First-principles data

Within optB88-vdW//rev-vdW-DF2, ZnI* → Zn* + I* on Mo(110) (remark: this method puts whole depositions too far uphill; a bond is so stretched that an adsorbate may be little more than its pieces) is found to have a reaction energy (each species adsorbed separately) of -0.25 eV.

The etch step *RuCl2 + *Cl → RuCl3(g) (the Ru is an adatom, and takes Cl from the terrace) on (0001) surface of ruthenium carrying 4.0 Cl per nm² on the terrace (1.01 nm² supercell) was studied in r2SCAN+rVV10 (remark: not checked against measurements; other bonds change too), where its reaction energy (to the adsorbed products, before desorption) equals 0.40 eV.

Within r2SCAN+rVV10, the reaction O-H* + HfCp2Cl2 → O-Hf(C5H5)Cl2* + CpH (HfCp2Cl2 = dichlorobis(cyclopentadienyl)hafnium) at a full inhibitor layer of acetic acid (bound by AcOH + OH* → C2H3O2* + H2O; 3.4 per nm²) on amorphous SiO2 with 4.1×10¹⁴ OH/cm² (surface cell area 1.45 nm²) (remark: not checked against measurements; one patch of a glass that a learned potential made; the slab has a lower form) is found to have a reaction energy (from the separated reactants to the separated products) of -0.28 eV.

The reaction O-H* + SiH2(NEt2)2 → O-SiH2(NEt2)* + HNEt2 (first ligand exchange) on hydroxylated monoclinic ZrO2(-111), with 4.5 bridging OH per nm² (1.33 nm² cell) was studied in r2SCAN+rVV10 (remark: not checked against measurements; the by-product is still bonded), where its reaction energy (from the separated reactants to the adsorbed products, before desorption) equals -1.51 eV and its desorption energy of the gaseous product equals 0.96 eV.

Within optB88-vdW//rev-vdW-DF2, the reaction Ti(N(CH3)2)2(NH2)* → Ti(HN(CH3)2)(N(CH3)2)(NH)* on N/Ti-terminated TiN(100) (remark: this method puts whole depositions too far uphill) is found to have a reaction energy (each species adsorbed separately) of 0.79 eV.